DFT results

orthorhombic Mo₂GdTlO₈ (space group Pbcn, #60), (010) facet; r²SCAN+U; IP: 6.70 eV
orthorhombic Ti₂AlO₅ (space group Cmcm, #63); HSE06; theoretical minimum direct band gap: 1.62 eV; mass density: 3.87 g/cm3; energy relative to competing phases: 27 meV atom⁻¹